DFT results

crystal  system  functional  remark  result
scission of surface-bound CHCHCHCHC into surface-bound CHCHCHC and CH on Ru(0001)  -  rev-vdW-DF2  -  C-C distance in the transition state (breaking bond) 2.01 Å; magnitude of the transition state's imaginary frequency (rigid slab) 386 cm-1; net Bader charge on the adsorbate in the transition state -1.03 e; zero-point correction to the forward barrier -0.07 eV
Gd_Hf at the 180° domain wall on (100) in polar orthorhombic HfO2 (space group Pca2_1)  with the tetragonal pattern reversed and the polar layers in register, charge -1, defect at (0, 0, 0) of the non-polar parent's cell, one defect per 51 Å² of wall, wall moving with oxygen crossing the cation plane  PBEsol on r2SCAN+rVV10 geometries  not checked against measurements; uncorrected for its images' field, which can attract the wall  barrier for the wall to step through the defect (easier direction) 0.032 eV; barrier for the wall to step through the defect (harder direction) 0.227 eV; highest overall climb for the wall to pass the defect (easier direction) 0.326 eV; highest overall climb for the wall to pass the defect (harder direction) 0.332 eV